Computed values

r²SCAN+U and HSE06 run on Bi6CoO8(SO4)2 (C2) (remark: signs depend on the cell's orientation) finished: piezoelectric modulus d14 = 4.1 pC/N, piezoelectric modulus d16 = 2.5 pC/N, piezoelectric modulus d21 = -3.7 pC/N, piezoelectric modulus d22 = 15.5 pC/N, piezoelectric modulus d23 = 2.9 pC/N, piezoelectric modulus d25 = 6.0 pC/N
r²SCAN run on Ba₃RhC₃N₃ (P6₃/m), T/K = 300 finished: frequency below which phonons contribute 50% of κL = 34 cm⁻¹, frequency below which phonons contribute 90% of κL = 88 cm⁻¹
r²SCAN and r²SCAN+rVV10 run on In(IO₃)₂(OH)·H₂O (P-1) finished: maximum polar-mode LO frequency ωLO = 3755 cm⁻¹
r²SCAN+rVV10 and r²SCAN run on CuInSiSe4 (I-4) (remark: signs depend on the cell's orientation) finished: piezoelectric modulus d14 = 3.5 pC/N, piezoelectric modulus d15 = 2.3 pC/N, piezoelectric modulus d31 = 3.7 pC/N, piezoelectric modulus d36 = 12.5 pC/N
r²SCAN run on SnNb2O6 (R3m), at 300 K finished: upper cut-off frequency enclosing 50% of the integrated spectral thermal conductivity κ(ω) for 100 nm grains = 95 cm⁻¹, upper cut-off frequency enclosing 90% of the integrated spectral thermal conductivity κ(ω) for 100 nm grains = 409 cm⁻¹
r²SCAN+U run on TaTiO₄ (I4₁md) finished: E_form = -3.24 eV atom⁻¹
r²SCAN + spin-orbit coupling run on Sr2La2O5 (Cmce), holes finished: Seebeck coefficient (1e+18 cm⁻³ doping, 300 K) = 646 μV K⁻¹, Seebeck coefficient (1e+19 cm⁻³ doping, 300 K) = 448 μV K⁻¹, Seebeck coefficient (1e+20 cm⁻³ doping, 300 K) = 255 μV K⁻¹, Seebeck coefficient (1e+21 cm⁻³ doping, 300 K) = 106 μV K⁻¹
r²SCAN run on ordered Mg₀.₅Cd₀.₂₅Zn₀.₂₅O (I-42m) (remark: signs depend on the cell's orientation) finished: piezoelectric modulus d14 = -12.2 pC/N, piezoelectric modulus d36 = -13.9 pC/N